Computed values

Formula & Space group & Theory & Remark & Result \\
\hline
MoCrLiCl$_{7}$ & P2/c, No. 13 & r²SCAN & - & largest site-resolved magnetic moment 2.68 μB; magnetic polarization J 0.13 T; ferromagnetic stabilization energy relative to the lowest competing magnetic order -93 meV per magnetic atom \\
CuAgK$_{2}$F$_{6}$ & P2$_{1}$/c, No. 14 & r2SCAN+rVV10 & - & largest site-resolved magnetic moment 1.02 μB; magnetic polarization J 0.00 T; ferromagnetic stabilization energy relative to the lowest competing magnetic order -51 meV per magnetic atom \\
RbMo2F7 & Fm-3m & r2SCAN+U & - & largest site-resolved magnetic moment 1.76 μB; magnetic polarization J 0.00 T; ferromagnetic stabilization energy relative to the lowest competing magnetic order -90 meV per magnetic atom \\
Co$_{4}$FeY & Cmmm, No. 65 & r²SCAN & - & largest site-resolved magnetic moment 2.87 μB; magnetic polarization J 1.24 T; abs(P(E$_{F}$)) 67 %; ferromagnetic stabilization energy relative to the lowest competing magnetic order 163 meV per magnetic atom \\
GaV$_{2}$B & Cmcm, No. 63 & r²SCAN & the magnetic order is undecided & largest site-resolved magnetic moment 0.81 μB; magnetic polarization J 0.00 T; abs(P(E$_{F}$)) 0.0 %; ferromagnetic stabilization energy relative to the lowest competing magnetic order -2 meV per magnetic atom \\
ReVNiO$_{7}$ & R3, No. 146 & r2SCAN+U & the magnetic order is undecided & largest site-resolved magnetic moment 1.67 μB; magnetic polarization J 0.13 T; ferromagnetic stabilization energy relative to the lowest competing magnetic order 0.0 meV per magnetic atom \\
Gd2SnS5 & Pbam & r²SCAN & - & largest site-resolved magnetic moment 6.98 μB; magnetic polarization J 0.00 T; ferromagnetic stabilization energy relative to the lowest competing magnetic order -5 meV per magnetic atom \\
Sr2VO3Cl & Pmmn & r2SCAN+U+rVV10 & - & largest site-resolved magnetic moment 1.40 μB; magnetic polarization J 0.00 T; ferromagnetic stabilization energy relative to the lowest competing magnetic order -41.8 meV per magnetic atom \\
LuTiO3 & P63/mmc & r²SCAN & the magnetic order is undecided & largest site-resolved magnetic moment 0.36 μB; magnetic polarization J 0.10 T; abs(P(E$_{F}$)) 66 %; ferromagnetic stabilization energy relative to the lowest competing magnetic order 1 meV per magnetic atom \\
FeRb$_{2}$Cl$_{5}$ & Cm, No. 8 & r2SCAN+U+rVV10 & - & largest site-resolved magnetic moment 3.96 μB; magnetic polarization J 0.00 T; ferromagnetic stabilization energy relative to the lowest competing magnetic order -35.2 meV per magnetic atom \\
Mn$_{2}$GeRuO$_{6}$ & R3, No. 146 & r2SCAN+U & - & largest site-resolved magnetic moment 4.09 μB; magnetic polarization J 0.87 T; ferromagnetic stabilization energy relative to the lowest competing magnetic order 12 meV per magnetic atom \\
TiCuBr$_{6}$ & P-1, No. 2 & r2SCAN+rVV10 & the magnetic order is undecided & largest site-resolved magnetic moment 0.49 μB; magnetic polarization J 0.05 T; ferromagnetic stabilization energy relative to the lowest competing magnetic order 0.0 meV per magnetic atom \\